Q: What does r2SCAN molecular dynamics give for one impact of a neutral 50 eV Ar atom on bare monoclinic HfO2(-111) (incident along the normal, on a line that passes 0.80 Å from O 1.2 Å below the top and 1.59 Å from Hf 1.2 Å below the top, slab at 0 K, depths below the host's highest atom, negative above it) (remark: one trajectory, not a mean)?
A: The distance from the projectile to the nearest atom at 0.8 fs is 3.72 Å, the distance from the projectile to the nearest atom at 5 fs is 3.23 Å, the distance from the projectile to the nearest atom at 9.2 fs is 2.81 Å, the distance from the projectile to the nearest atom at 13.4 fs is 2.29 Å, the distance from the projectile to the nearest atom at 17.7 fs is 1.75 Å and the distance from the projectile to the nearest atom at 22.7 fs is 1.51 Å.

Task: estimate the r2SCAN molecular dynamics result for one impact of a neutral 5 eV F atom on W(110) without adsorbates (incident along the normal, aimed at a point 0.1 Å from the highest W atom, on a line that passes 0.10 Å from W at the top and 1.48 Å from W 2.1 Å below the top, slab at 0 K, depths below the host's highest atom, negative above it) (remark: one trajectory, not a mean).
Answer: distance from the projectile to the nearest atom at 1.1 fs 3.11 Å, distance from the projectile to the nearest atom at 8.3 fs 2.47 Å, distance from the projectile to the nearest atom at 14.9 fs 1.83 Å, distance from the projectile to the nearest atom at 21.4 fs 1.38 Å, distance from the projectile to the nearest atom at 26.1 fs 1.64 Å and distance from the projectile to the nearest atom at 33.5 fs 2.37 Å

Task: estimate the r2SCAN molecular dynamics result for one impact of a neutral 6.8 eV Xe atom on Pt(111) without adsorbates (incident at 45° from the normal, on a line that passes 1.40 Å from Pt at the top and 1.12 Å from Pt at the top, slab at 0 K, depths below the host's highest atom, negative above it) (remark: one trajectory, not a mean).
Answer: distance from the projectile to the nearest atom at 128.4 fs 2.29 Å, distance from the projectile to the nearest atom at 134.2 fs 2.28 Å, distance from the projectile to the nearest atom at 191.9 fs 2.67 Å, distance from the projectile to the nearest atom at 246.3 fs 3.23 Å, distance from the projectile to the nearest atom at 300.4 fs 4.01 Å and distance from the projectile to the nearest atom at 354.9 fs 4.49 Å

Task: estimate the r2SCAN molecular dynamics result for one impact of a neutral 15 eV Ar atom on Si(100)-(2×1), with one Br on each dimer atom (incident along the normal, aimed at a point 0.1 Å from the highest atom, which is Br, on a line that passes 0.10 Å from Br 2.1 Å above the top and 0.70 Å from Si at the top, slab at 0 K, depths below the host's highest atom, negative above it) (remark: one trajectory, not a mean).
Answer: distance from the projectile to the nearest atom at 1.3 fs 3.90 Å, distance from the projectile to the nearest atom at 8.9 fs 3.25 Å, distance from the projectile to the nearest atom at 16.6 fs 2.60 Å, distance from the projectile to the nearest atom at 24.8 fs 1.99 Å, distance from the projectile to the nearest atom at 33 fs 1.74 Å and distance from the projectile to the nearest atom at 48.1 fs 2.63 Å